r2SCAN meta-GGA run on In2GaP2Sb (Imm2) finished: formation energy = -0.33 eV per atom
DFT (PBE) run on InGaSnO5 (P2/m), -1.5% biaxial strain in the (001) plane finished: lattice constant a = 10.90 Å, lattice constant b = 3.210 Å, lattice constant c = 12.19 Å, density = 6.038 g/cm³, mean distance to the nearest neighbour = 1.966 Å, shortest distance from Sn to its first shell of neighbours = 2.011 Å
DFT (PBEsol) run on YSc2N3 (I4/mmm), -2.25% biaxial strain in the (110) plane finished: density of states within about 0.2 eV of the Fermi level = 0.030 states/eV per atom, energy relative to the unstrained cell = 18.97 meV/atom, mean in-plane stress, positive in tension = -11.32 GPa
PBE+D3(BJ) run on NbW3Se8 (Pmm2), -2% biaxial strain in the (010) plane finished: longest distance from Se to its first shell of neighbours = 2.567 Å, strain normal to the (010) plane = 0.797 %